Calculated properties

orthorhombic tungsten hafnium titanium oxide W2HfTiO8 [Pmmm, #47] by PBEsol (remark: doubtful: the cell and its end members may not have kept one structure) -> WTiO4–WHfO4 mixing energy (Pmmm endmembers as reference) 2.984 meV/atom